amorphous HfO2 with 6.7 F per nm², surface Hf atom (bonded to 4 O and 2 F, and to O of the adsorbate; 3.4 Å below the adsorbate-free surface's top heavy atom) beside reacted MoO2Cl2 (split into ClMoO2 (on Hf and O) and Cl (on Hf)), coverage 0.84 per nm² by r2SCAN on r2SCAN+rVV10 geometries (remark: one small patch, and a learned potential made the glass; the surface is metastable, as it has a lower form; other products may be lower) -> Hf Bader charge (ground state) 2.67 e, net Bader charge of the core-ionized hafnium atom, core-hole charge included 2.83 e